Task: estimate the HSE06 result for S on O's site next to interstitial Na in α-quartz SiO2 [P3221] (remark: S_O–Na_i(+3) may not be converged; the host may rearrange around S_O–Na_i(+3); S_O(+2) may not be converged; the host may rearrange around S_O(+2)).
Answer: binding energy (positive if they attract) (S_O(+2) + Na_i(+1) → S_O–Na_i(+3)) -1.75 eV

Q: What does PBE0 give for an O vacancy next to La replacing Hf in HfZrO₄ (HZO) [Pc] (atomically ordered alloy)?
A: The binding energy (positive if they attract) (La_Hf(0) + v_O(+2) → La_Hf–v_O(+2)) is 0.91 eV, the binding energy (positive if they attract) (La_Hf(-1) + v_O(+2) → La_Hf–v_O(+1)) is 1.18 eV, the binding energy (positive if they attract) (La_Hf(-1) + v_O(+1) → La_Hf–v_O(0)) is 1.00 eV, the binding energy (positive if they attract) (La_Hf(-1) + v_O(0) → La_Hf–v_O(-1)) is 0.33 eV, the binding energy (positive if they attract) (La_Hf(-1) + v_O(-1) → La_Hf–v_O(-2)) is 0.25 eV and the binding energy (positive if they attract) (La_Hf(-1) + v_O(-2) → La_Hf–v_O(-3)) is 0.33 eV.

Task: estimate the PBE0 result for F on O's site next to a vacancy of Zr in monoclinic ZrO2 [P21/c] (remark: the host may rearrange around F_O–v_Zr(0); F_O–v_Zr can rearrange into a lower defect; the host may rearrange around v_Zr(-1); v_Zr can rearrange into a lower defect).
Answer: binding energy (positive if they attract) (F_O(+1) + v_Zr(-1) → F_O–v_Zr(0)) 0.94 eV

Q: What does HSE06 give for Zn replacing Cu next to Cl replacing O in cuprite (cuprous oxide) (remark: the host may rearrange around Cl_O(-1))?
A: The binding energy (positive if they attract) (Cl_O(-1) + Zn_Cu(+1) → Cl_O–Zn_Cu(0)) is 1.01 eV.

Q: What does HSE06 give for an O vacancy next to an O vacancy in corundum (alumina) (remark: v_O–v_O(-4) may not be converged; the host may rearrange around v_O–v_O(-4))?
A: The binding energy (positive if they attract) (v_O(-2) + v_O(-2) → v_O–v_O(-4)) is 1.12 eV.

Task: estimate the HSE06 result for Al on Si's site next to a vacancy of O in Si2N2O [Cmc21].
Answer: binding energy (positive if they attract) (Fermi level at the valence band's top) 1.13 eV, binding energy (positive if they attract) (Fermi level at mid-gap) 0.38 eV, binding energy (positive if they attract) (Fermi level at the conduction band's bottom) -0.82 eV and binding energy (positive if they attract) (between neutral defects) 1.68 eV

Q: What does HSE06 give for F replacing O next to C replacing O in monoclinic gallium oxide (remark: C_O–F_O(+5) may not be converged)?
A: The binding energy (positive if they attract) (C_O(+4) + F_O(+1) → C_O–F_O(+5)) is -1.19 eV.

Task: estimate the r²SCAN result for O on Se's site next to interstitial H in 2H-WSe2 [P63/mmc].
Answer: binding energy (positive if they attract) (O_Se(0) + H_i(+1) → O_Se–H_i(+1)) 0.13 eV and binding energy (positive if they attract) (O_Se(0) + H_i(0) → O_Se–H_i(0)) 0.13 eV

Task: estimate the PBE0 result for Sc on Hf's site next to Si on Hf's site in monoclinic HfO2 [P21/c] (remark: some electrons of Sc_Hf–Si_Hf(-3) may be the host's own; some electrons of Si_Hf(-2) may be the host's own).
Answer: binding energy (positive if they attract) (Sc_Hf(-1) + Si_Hf(-2) → Sc_Hf–Si_Hf(-3)) -0.16 eV

Q: What does r²SCAN give for P replacing Si next to B replacing Si in beta-silicon nitride [P6₃/m]?
A: The binding energy (positive if they attract) (B_Si(0) + P_Si(+1) → B_Si–P_Si(+1)) is 0.23 eV, the binding energy (positive if they attract) (B_Si(-1) + P_Si(+1) → B_Si–P_Si(0)) is 0.71 eV and the binding energy (positive if they attract) (B_Si(-1) + P_Si(-1) → B_Si–P_Si(-2)) is -0.10 eV.

Task: estimate the PBE0 result for Al on Si's site next to N on O's site in HfSiO4 [I41/amd].
Answer: binding energy (positive if they attract) (Al_Si(-1) + N_O(+4) → Al_Si–N_O(+3)) 4.07 eV, binding energy (positive if they attract) (Al_Si(-1) + N_O(0) → Al_Si–N_O(-1)) -0.26 eV and binding energy (positive if they attract) (Al_Si(-1) + N_O(-1) → Al_Si–N_O(-2)) -1.03 eV

Q: What does HSE06 give for H in an interstitial position next to B replacing Mg in MgO (magnesium oxide) [Fm3̄m]?
A: The binding energy (positive if they attract) (Fermi level at the valence band's top) is 1.16 eV, the binding energy (positive if they attract) (Fermi level at mid-gap) is 1.16 eV and the binding energy (positive if they attract) (between neutral defects) is 5.73 eV.

Q: What does HSE06 give for O in an interstitial position next to a substitutional Se impurity in diamond cubic silicon [Fd3̄m]?
A: The binding energy (positive if they attract) (Se_Si(+2) + O_i(0) → Se_Si–O_i(+2)) is 0.32 eV, the binding energy (positive if they attract) (Se_Si(+1) + O_i(0) → Se_Si–O_i(+1)) is 0.26 eV and the binding energy (positive if they attract) (Se_Si(0) + O_i(0) → Se_Si–O_i(0)) is 0.20 eV.

Task: estimate the r²SCAN result for Al on Ga's site next to Li on Zn's site in InGaZnO4 [P2/m] (an ordered alloy).
Answer: binding energy (positive if they attract) (Al_Ga(0) + Li_Zn(0) → Al_Ga–Li_Zn(0)) 0.03 eV and binding energy (positive if they attract) (Al_Ga(0) + Li_Zn(-1) → Al_Ga–Li_Zn(-1)) 0.03 eV

Q: What does HSE06 give for Re on Mo's site next to a vacancy of S in 2H-MoS2 [P63/mmc] (remark: the donor level of Re_Mo is probably too deep)?
A: The binding energy (positive if they attract) (Fermi level at the valence band's top) is 0.07 eV, the binding energy (positive if they attract) (Fermi level at mid-gap) is 0.66 eV, the binding energy (positive if they attract) (Fermi level at the conduction band's bottom) is 0.91 eV and the binding energy (positive if they attract) (between neutral defects) is 0.95 eV.

Task: estimate the PBE0 result for an Y vacancy next to Zr replacing Y in cubic yttrium oxide (remark: the host may rearrange around Zr_Y–v_Y(+1)).
Answer: binding energy (positive if they attract) (Zr_Y(+1) + v_Y(0) → Zr_Y–v_Y(+1)) 0.35 eV